formula & space group & theory & result \\
\hline
La$_2$MnRh$_3$Sn$_4$ intermetallic & No. 115 & DFT (r2SCAN) & mean Bader charge (La) 1.58 e; mean Bader charge (Mn) 0.44 e; mean Bader charge (Rh) -1.11 e; mean Bader charge (Sn) -0.06 e \\
Cu4Au4Sn & I4/m & DFT (r2SCAN) & mean Bader charge (Cu) 0.23 e; mean Bader charge (Au) -0.41 e; mean Bader charge (Sn) 0.69 e \\
Sr2Sn3Ge & Imm2 & DFT (r2SCAN) & mean Bader charge (Sr) 1.40 e; mean Bader charge (Sn) -0.65 e; mean Bader charge (Ge) -0.84 e \\
LiV$_2$O$_6$H & No. 15 & DFT (r2SCAN) & mean Bader charge (Li) 0.92 e; mean Bader charge (V) 2.30 e; mean Bader charge (O) -1.03 e; mean Bader charge (H) 0.66 e \\
BaRhF$_5$ (barium rhodium fluoride) & No. 19 & DFT (r2SCAN) & mean Bader charge (Ba) 1.77 e; mean Bader charge (Rh) 1.65 e; mean Bader charge (F) -0.68 e \\
V$_8$Ga$_2$P (vanadium gallium phosphide) & No. 12 & DFT (r2SCAN) & mean Bader charge (V) 0.40 e; mean Bader charge (Ga) -0.86 e; mean Bader charge (P) -1.48 e \\
K$_2$TlGeBr$_5$ & No. 36 & r²SCAN+rVV10 & mean Bader charge (K) 0.86 e; mean Bader charge (Tl) 0.66 e; mean Bader charge (Ge) 0.98 e; mean Bader charge (Br) -0.67 e \\
Zr6IrBi2 & P-62m & DFT (r2SCAN) & mean Bader charge (Zr) 1.05 e; mean Bader charge (Ir) -2.84 e; mean Bader charge (Bi) -1.72 e \\
Mg$_3$Pd$_2$Al intermetallic & No. 227 & DFT (r2SCAN) & mean Bader charge (Mg) 1.45 e; mean Bader charge (Pd) -2.86 e; mean Bader charge (Al) 1.36 e \\
BiSCl & Pnma & r²SCAN+rVV10 & mean Bader charge (Bi) 1.50 e; mean Bader charge (S) -0.86 e; mean Bader charge (Cl) -0.65 e \\
ordered SrMg$_{0.5}$Zn$_{1.5}$Au$_2$ & No. 115 & DFT (r2SCAN) & mean Bader charge (Sr) 1.45 e; mean Bader charge (Mg) 1.48 e; mean Bader charge (Au) -1.26 e; mean Bader charge (Zn) 0.22 e \\
Y$_3$Rh$_9$Si$_2$Bi$_3$ & No. 189 & DFT (r2SCAN) & mean Bader charge (Y) 1.75 e; mean Bader charge (Rh) -0.80 e; mean Bader charge (Si) 0.57 e; mean Bader charge (Bi) 0.27 e \\
FrTl2In & P21/m & DFT (r2SCAN) & mean Bader charge (Fr) 0.65 e; mean Bader charge (Tl) -0.28 e; mean Bader charge (In) -0.08 e \\
Ra(OH)Br & No. 62 & DFT (r2SCAN) & mean Bader charge (Ra) 1.64 e; mean Bader charge (O) -1.35 e; mean Bader charge (H) 0.52 e; mean Bader charge (Br) -0.82 e \\
ordered Mg$_{0.5}$Zn$_{0.5}$Te & No. 8 & r²SCAN+rVV10 & mean Bader charge (Mg) 1.60 e; mean Bader charge (Zn) 0.63 e; mean Bader charge (Te) -1.11 e \\
DyRhGe$_2$ (dysprosium rhodium germanide) & No. 71 & DFT (r2SCAN) & mean Bader charge (Dy) 1.63 e; mean Bader charge (Rh) -1.03 e; mean Bader charge (Ge) -0.30 e \\
KMnInBr4 & P21/m & r²SCAN+U+rVV10 & mean Bader charge (K) 0.85 e; mean Bader charge (Mn) 1.27 e; mean Bader charge (In) 0.77 e; mean Bader charge (Br) -0.72 e \\
Y$_5$IrIn$_2$ intermetallic & No. 62 & DFT (r2SCAN) & mean Bader charge (Y) 1.46 e; mean Bader charge (Ir) -3.01 e; mean Bader charge (In) -2.13 e \\
Ca$_2$RhCuGa intermetallic & No. 44 & DFT (r2SCAN) & mean Bader charge (Ca) 1.32 e; mean Bader charge (Rh) -1.48 e; mean Bader charge (Cu) -0.76 e; mean Bader charge (Ga) -0.41 e \\
Sc6Cu5Zn & Cmmm & DFT (r2SCAN) & mean Bader charge (Sc) 1.49 e; mean Bader charge (Cu) -1.52 e; mean Bader charge (Zn) -1.34 e \\
Sc$_2$RhAl intermetallic & No. 216 & DFT (r2SCAN) & mean Bader charge (Sc) 1.32 e; mean Bader charge (Rh) -2.60 e; mean Bader charge (Al) -0.04 e \\
La$_2$Cu$_2$Ga intermetallic & No. 65 & DFT (r2SCAN) & mean Bader charge (La) 1.29 e; mean Bader charge (Cu) -0.74 e; mean Bader charge (Ga) -1.09 e \\
ZrVGa intermetallic & No. 62 & DFT (r2SCAN) & mean Bader charge (Zr) 1.31 e; mean Bader charge (V) 0.36 e; mean Bader charge (Ga) -1.68 e \\
NiAlTe (nickel aluminum telluride) & No. 160 & r²SCAN+rVV10 & mean Bader charge (Ni) -1.26 e; mean Bader charge (Al) 1.93 e; mean Bader charge (Te) -0.67 e \\
Na$_3$PtSb$_2$ (sodium platinum antimonide) & No. 71 & r²SCAN+rVV10 & mean Bader charge (Na) 0.81 e; mean Bader charge (Pt) -1.03 e; mean Bader charge (Sb) -0.70 e \\
Sr$_2$LaInSe$_4$ (strontium lanthanum indium selenide) & No. 10 & r²SCAN+rVV10 & mean Bader charge (Sr) 1.50 e; mean Bader charge (La) 1.84 e; mean Bader charge (In) 0.57 e; mean Bader charge (Se) -1.35 e \\
CsTiON & No. 29 & DFT (r2SCAN) & mean Bader charge (Cs) 0.82 e; mean Bader charge (Ti) 2.07 e; mean Bader charge (O) -1.24 e; mean Bader charge (N) -1.65 e \\
C15b HfNi$_5$ & - & DFT (r2SCAN) & mean Bader charge (Hf) 1.73 e; mean Bader charge (Ni) -0.35 e \\
BaY2Se3 & P-3m1 & r²SCAN+rVV10 & mean Bader charge (Ba) 1.23 e; mean Bader charge (Y) 1.75 e; mean Bader charge (Se) -1.58 e \\
Sc$_6$Se$_2$S & No. 14 & DFT (r2SCAN) & mean Bader charge (Se) -1.78 e; mean Bader charge (S) -1.74 e \\
Co$_2$Pt intermetallic & No. 8 & DFT (r2SCAN) & mean Bader charge (Co) 0.31 e; mean Bader charge (Pt) -0.62 e \\
Y$_2$MgTe$_3$ (yttrium magnesium telluride) & No. 167 & r²SCAN+rVV10 & mean Bader charge (Y) 1.57 e; mean Bader charge (Mg) 1.54 e; mean Bader charge (Te) -1.56 e \\